DFT results

PET-OMAD-S (machine-learned potential) gives rhombohedral AlBPSb in R3m a lowest zone-center optical phonon frequency (negative if imaginary) of 98.56 cm^-1.
DFT (PBE) gives Pb2NbSnO6 in Pmm2 a computed electronic band gap of 0.00 eV.